Within LAK on r2SCAN geometries, an O atom (bonded to 4 Zn at 1.93 to 2.04 Å) in amorphous In-Ga-Zn oxide (In:Ga:Zn = 2:1:3) (defect-free, quenched sample 7) (remark: such values missed their lab check; a learned potential made the glass) is found to have a ¹⁷O quadrupole coupling constant (C_Q) of -2.43 MHz. Within DD-PBE0 on HSE06 geometries, the H-F pair (H_{i}–F_{O}) in zircon (O4SiZr) (charge -1, spin 1/2, about C1 symmetry, nucleus: H with 1 Si at 1.46 Å, part of the defect, 2.7 Å from the atom with the most spin) is found to have an isotropic ¹H HFCC a_iso of -7.96 MHz, a T(¹H) (A∥ = A_iso + 2T) of 6.26 MHz and a spin density integrated over the atom's Voronoi cell of 0.048 electrons. Within DD-r2SCAN, the vacancy-Sn pair (V_{Ga}–Sn_{Ga}) in monoclinic GaInO4Zn (P2/m, monoclinic) (with its cations ordered, net spin 1 μB at charge +1 and 2 μB at charge 0, in a metastable form at charge +1) (remark: may be a broken-symmetry spin state; one charge is never the lowest (negative U); the spin is unsure; such values missed their lab check) is found to have a relaxation energy in charge state +1, from the equilibrium geometry of charge state 0 of 1.11 eV, a S (q = +1, from the q = 0 geometry) of 34, an effective harmonic phonon energy of the q = +1 potential energy curve in the +1/0 configuration coordinate diagram of 28 meV, a relaxation energy in charge state 0, from the equilibrium geometry of charge state +1 of 1.18 eV, a S (q = 0, from the q = +1 geometry) of 33 and an effective harmonic phonon energy of the q = 0 potential energy curve in the +1/0 configuration coordinate diagram of 31 meV. Ni on the In site (Ni_{In}) in cubic InP (F-43m, cubic) (net spin 3 μB at charge 0 and 2 μB at charge -1) was studied in r²SCAN (remark: such barriers missed their lab check, and real ones can be far lower), where its non-radiative electron-capture barrier by Marcus theory, starting from charge state 0 equals 0.47 eV, its classical activation energy for hole capture at charge -1, from the CC diagram equals 0.13 eV and its Eb (Marcus), hole capture, q = -1 equals 0.11 eV. One N2 molecule in GeSe in the amorphous state (at one cell's lowest site, centred 2.8 Å from the nearest atom of the undisturbed glass, closest contact N to Se 2.94 Å) was studied in r2SCAN on r2SCAN+rVV10 geometries (remark: not checked against measurements; a learned potential made the glass), where its dissolution energy (referenced to the free gas, negative if favorable) equals 0.56 eV. SiH3Cl* → SiH2Cl* + H* on Si-terminated C54-TiSi2(111) with 15.4 F/nm² preadsorbed (1.36 nm² cell) was studied in harmonic transition-state theory on rev-vdW-DF2 (remark: this method missed its lab check on clean surfaces' barriers; the layer has a lower arrangement that the search missed; the barrier may be too high, as the path starts above the reactants' lowest state; the surface itself rearranges; counts from the reactant's rearranged layer; the top may be too high, as its layer is in a higher form than the reactant's; may include a further rebuilding of the surface), where its log10 of the probability of reaction per impinging gas molecule at 300 °C, provided the layer does not block it equals -21.5. tantalum (110) surface, bare before adsorption, with 3.3 × 10¹⁴ Cl atoms/cm² adsorbed (0.92 nm² cell) was studied in RPBE//r2SCAN+rVV10 (remark: r2SCAN+rVV10 missed its lab check on level shifts), where its surface work function equals 4.19 eV and its work function shift with respect to the unmodified surface equals -0.44 eV. the reaction AlH(CH3)2* → AlH(CH3)* + CH3* on Al-terminated γ-TiAl(110) precovered with 8.8 Cl per nm² (1.37 nm² cell) was studied in rev-vdW-DF2 (remark: this method missed its lab check on clean surfaces' barriers; the surface itself rearranges; the layer rearranges into a lower form than its reference; it may split as it lands; the layer has a lower arrangement that the search missed; counts from the reactant's rearranged layer; the top may be too high, as its layer is in a higher form than the reactant's; the search may have missed a lower arrangement of the layer; may include a further rebuilding of the surface; the layer is metastable), where its activation energy (Ea) relative to the adsorbed reactant state equals 0.56 eV.